Computed values

[r2SCAN] CeAg2In (Fm-3m): largest spin moment within a sphere = 0.99 μB; vs measured: ordered moment = 0.95 μB (L21 Heusler, for Ce, 2 K, neutron diffraction)
[r2SCAN] Ti2S3 (C2/c): largest spin moment within a sphere = 0.28 μB